{"formula": "spinel Y2CdSe4", "sg": "Fd-3m", "case": "start: r²SCAN", "xc": "GW (G₀W₀@r2SCAN)", "calculated electronic band gap [eV]": 2.02}
{"formula": "Pt8Al", "sg": "C2/m", "case": "(311) surface", "xc": "DFT-r2SCAN", "r²SCAN adsorption energy E_ads of molecularly adsorbed H₂O [eV]": -0.77}
{"formula": "BaHf₆N₈", "sg": "No. 10", "xc": "r2SCAN+rVV10", "surface energy for the energetically favored orientation and termination [J m-2]": 0.68, "work function Φ for the most stable facet and termination [eV]": 2.15}
{"formula": "Bi2GeMoO8", "sg": "P21/m", "xc": "DFT-r2SCAN", "density [g cm⁻³]": 6.25, "decomposition energy (negative if stable) [meV/atom]": 41, "cohesive energy [eV/atom]": 4.79}
{"formula": "HgMo₂O₇", "sg": "No. 36", "xc": "r2SCAN+D4", "G-modulus [GPa]": 32, "modulus of elasticity [GPa]": 81}
{"formula": "As₃B₄O₁₆Sb", "sg": "No. 81", "xc": "an optimally tuned hybrid with spin-orbit coupling", "calculated electronic band gap [eV]": 7.09}
{"formula": "Ti10Nb2Mo4N15", "sg": "I4/mmm", "xc": "DFT-r2SCAN", "density [g cm⁻³]": 6.77, "decomposition energy (negative if stable) [meV/atom]": 42, "cohesive energy [eV/atom]": 6.46, "electronic DOS g(EF) [per eV per atom]": 0.46}
{"formula": "O₄SbSc", "sg": "No. 113", "xc": "r2SCAN+rVV10", "average volume per atom [Å³ per atom]": 11.7}
{"formula": "GeTeY", "sg": "No. 129", "xc": "optB86b-vdW", "heat of formation [eV/atom]": -0.98}
{"formula": "Cs₂HgO₂", "sg": "No. 139", "xc": "DFT-HSE06", "calculated electronic band gap [eV]": 3.44}
{"formula": "Ge₃Sc₃Ti₂", "sg": "No. 193", "xc": "DFT-PBEsol", "bulk elastic modulus [GPa]": 111}
{"formula": "Be₃CdS₅Zn", "sg": "No. 1", "xc": "r2SCAN+rVV10", "average volume per atom [Å³ per atom]": 17.0}
{"formula": "MoO3", "sg": "P212121", "xc": "DFT-r2SCAN", "bulk elastic modulus [GPa]": 39}
{"formula": "Ba₅F₃₆GeK₅Li₅Rb₂Zn₆", "sg": "No. 8", "xc": "DFT-r2SCAN", "net magnetic moment μ [Bohr magnetons per atom]": 0.00}
{"formula": "Al₃Cu₂Ni", "sg": "No. 160", "xc": "DFT-r2SCAN", "heat of formation [eV/atom]": -0.32}
{"formula": "SnZr₂", "sg": "No. 62", "case": "Oᵢ center", "xc": "DFT-r2SCAN", "Eb of one added O atom [eV]": 4.65, "volume change on inserting one O atom [Å^3]": 7.1, "O-induced change in net cell magnetic moment (one atom added) [Bohr magnetons]": -0.67}
{"formula": "CaTe", "sg": "P63/mmc", "xc": "r2SCAN+rVV10", "G-modulus [GPa]": 26, "modulus of elasticity [GPa]": 65}
{"formula": "ScZr2Al", "sg": "I4/mmm", "case": "(001) surface", "xc": "DFT-r2SCAN", "surface energy γ [J m-2]": 1.49}
{"formula": "Sr3Zr4N7", "sg": "P21/m", "xc": "DFT-r2SCAN", "density [g cm⁻³]": 6.04, "decomposition energy (negative if stable) [meV/atom]": 19, "cohesive energy [eV/atom]": 6.01, "electronic DOS g(EF) [per eV per atom]": 0.14}
{"formula": "calcium oxyapatite (Ca₁₀O₂₅P₆)", "xc": "DFT-HSE06", "calculated min. direct gap [eV]": 4.42}
{"formula": "AgBi₂Ca", "sg": "No. 129", "xc": "r2SCAN+rVV10", "density [g cm⁻³]": 8.79, "decomposition energy (negative if stable) [meV/atom]": 44, "cohesive energy [eV/atom]": 3.05, "electronic DOS g(EF) [per eV per atom]": 0.44}
{"formula": "C₃₂H₃₄BO₄N", "sg": "No. 1", "xc": "r2SCAN+D4", "density [g cm⁻³]": 1.30, "decomposition energy (negative if stable) [meV/atom]": 221}
{"formula": "Fe₂Mn₆V₇", "sg": "No. 10", "xc": "DFT-r2SCAN", "average volume per atom [Å³ per atom]": 13.0}
{"formula": "O₇Rb₂Si₃", "sg": "No. 194", "xc": "DFT-HSE06", "calculated electronic band gap [eV]": 6.56}